Computed values

Crystal & Case & Theory & Remark & Result \\
\hline
wet chemical oxidation of the Si-Ge bond in SiGe (cluster model SiH(GeH$_{3}$)(SiH$_{3}$)-GeH$_{3}$) by HO$_{2}$⁻ in water & stepwise oxidative pathway, 1 M etchant, 3 added explicit waters & PBE0-D3(BJ)/SMD//B3LYP-D4 & this method missed its lab check; ωB97M-V's barriers for Ge and SiGe are far above those from measured etch rates & Gibbs energy of activation at 25 °C taken as the largest increase from the reactants or any preceding minimum 47.4 kJ mol⁻¹; log10 of the Eyring rate constant per bond (s⁻¹) at 25 °C and 1 M etchant 4.5 \\
gaseous AlHMe & name: hydrido(methyl)aluminium & ωB97M-V//ωB97X-D3(BJ) & not checked against measurements & vertical IP 7.26 eV; vertical electron affinity 0.63 eV; adiabatic electron affinity 0.97 eV; first VDE of the corresponding monoanion 1.21 eV \\
HBr on bare alpha-MoO$_{3}$(010) & molecular adsorption, coverage 0.77 nm⁻² & ωB97M-V//r2SCAN+rVV10 & not checked against measurements & E$_{slab}$+ads − E$_{slab}$ − E$_{ads}$,free -0.18 eV \\
bare Ru(0001) & reaction Ru(C6H6)(chd) → C12H13Ru* + H* (by C-H scission; Ru(C6H6)(chd) = (benzene)(1,3-cyclohexadiene)ruthenium) at a full inhibitor layer of aniline (bound by aniline → C6H6N* + ½ H2; 1.9 per nm²), less one molecule per cell,, 1.57 nm² cell, gas at 10 Pa & transition-state theory on rev-vdW-DF2//r2SCAN+rVV10 & not checked against measurements; an unconfirmed saddle; with estimated vibrations & Arrhenius activation energy for reaction from the adsorbed state (250 °C) 0.44 eV; log10 of the first-order rate constant for reaction of the adsorbed species, in s⁻¹, at 250 °C 8.9; decadic logarithm of the reverse reaction rate constant, k in s⁻¹, at 250 °C 9.9; base-10 logarithm of the reactive sticking coefficient, 250 °C 0.0 \\